1. triclinic C6H12Se2 (P-1), at 0.5 GPa: HSE06+D3 calculated band-gap energy 2.71 eV
2. CoInSn (P4mm), at 4 GPa: DFT (PBEsol) volume 17.6 Å³ per atom